{"formula": "gas-phase dissociative ionization e⁻ + SiH3(CH2SiMe3) → SiH2(CH2SiMe3) + H⁺ + 2 e⁻", "xc": "ωB97M-V//ωB97X-D3(BJ)", "remark": "not checked against measurements", "thermochemical threshold at 0 K [eV]": 17.38}
{"formula": "gas-phase dissociative electron attachment e⁻ + Hguan → guan + H⁻", "case": "parent molecule: N,N'-diisopropyl-N'',N''-dimethylguanidine, guan: the neutral radical of the N,N'-diisopropyl-2-dimethylamidoguanidinato ligand", "xc": "B2GP-PLYP-D3(BJ)//ωB97X-D3(BJ)", "remark": "not checked against measurements", "thermochemical threshold at 0 K [eV]": 3.64}
{"formula": "gas-phase ion-pair formation e⁻ + HfCl4(SMe2) → HfCl3(SMe2)⁺ + Cl⁻ + e⁻", "xc": "ωB97M-V//ωB97X-D3(BJ)", "remark": "not checked against measurements", "thermochemical threshold at 0 K [eV]": 7.31}
{"formula": "the gas-phase dissociative electron attachment e⁻ + CaMe → Ca + CH3⁻", "xc": "B2GP-PLYP-D3(BJ)//ωB97X-D3(BJ)", "remark": "not checked against measurements", "thermochemical threshold at 0 K [eV]": 1.41}
{"formula": "the gas-phase dissociative ionization e⁻ + BCl(OiPr) → B(OiPr)⁺ + Cl + 2 e⁻", "xc": "PBE0-D3(BJ)//ωB97X-D3(BJ)", "remark": "not checked against measurements", "thermochemical threshold at 0 K [eV]": 11.82}
{"formula": "the gas-phase dissociative ionization e⁻ + Ge(NCO)4 → Ge(NCO)3⁺ + NCO + 2 e⁻", "xc": "PBE0-D3(BJ)//ωB97X-D3(BJ)", "remark": "not checked against measurements", "thermochemical threshold at 0 K [eV]": 12.14}
{"formula": "reaction SrBr₂(g) + e⁻ → SrBr⁺(g) + Br(g) + 2e⁻", "xc": "PBE0-D3(BJ)//ωB97X-D3(BJ)", "remark": "not checked against measurements", "thermochemical threshold at 0 K [eV]": 9.85}
{"formula": "NC₄H₈⁺ (rearranged structure) + SiH₃⁻ ion-pair channel of electron collisions with SiH₃(NC₄H₈) in the gas phase", "case": "ligand: pyrrolidino", "xc": "CCSD(T)//ωB97X-D3(BJ)", "remark": "not checked against measurements", "thermochemical threshold at 0 K [eV]": 7.64}
{"formula": "gas-phase dissociative electron attachment e⁻ + CuCl(C2Me2) → Cu(C2Me2) + Cl⁻", "case": "C2Me2: 2-butyne", "xc": "r2SCAN-D4//ωB97X-D3(BJ)", "remark": "not checked against measurements", "thermochemical threshold at 0 K [eV]": 1.60}
{"formula": "dissociative electron attachment to gas-phase RuOBr₂ yielding RuBr₂⁻ + O", "xc": "ωB97M-V//ωB97X-D3(BJ)", "remark": "not checked against measurements; unsure, as CCSD(T) disagrees; a ground state's spin is unsure", "thermochemical threshold at 0 K [eV]": 1.19}
{"formula": "gas-phase dissociative ionization e⁻ + GaBr3(SMe2) → GaBr2(SMe2)⁺ + Br + 2 e⁻", "xc": "B2GP-PLYP-D3(BJ)//ωB97X-D3(BJ)", "remark": "not checked against measurements", "thermochemical threshold at 0 K [eV]": 10.12}
{"formula": "gas-phase electron-impact dissociative ionization CrCl + e⁻ → Cl⁺ + Cr + 2e⁻", "xc": "ωB97M-V//ωB97X-D3(BJ)", "remark": "not checked against measurements", "thermochemical threshold at 0 K [eV]": 16.91}
{"formula": "gas-phase negative ion formation via e⁻ + SOCl → SO + Cl⁻", "xc": "ωB97M-V//ωB97X-D3(BJ)", "remark": "not checked against measurements", "thermochemical threshold at 0 K [eV]": -1.21}
{"formula": "gas-phase ion-pair formation e⁻ + SiMe2F → SiMeF⁺ + CH3⁻ + e⁻", "xc": "B2GP-PLYP-D3(BJ)//ωB97X-D3(BJ)", "remark": "not checked against measurements", "thermochemical threshold at 0 K [eV]": 11.09}
{"formula": "electron-impact ion-pair formation from gas-phase CH₃CF₂ giving CH₃CF⁺ and F⁻", "case": "parent molecule: 1,1-difluoroethyl radical", "xc": "CCSD(T)//ωB97X-D3(BJ)", "remark": "not checked against measurements", "thermochemical threshold at 0 K [eV]": 10.28}
{"formula": "gas-phase negative ion formation via e⁻ + TaOBr₂ → TaBr₂ + O⁻", "xc": "CCSD(T)//ωB97X-D3(BJ)", "remark": "not checked against measurements; a ground state's spin is unsure", "thermochemical threshold at 0 K [eV]": 6.77}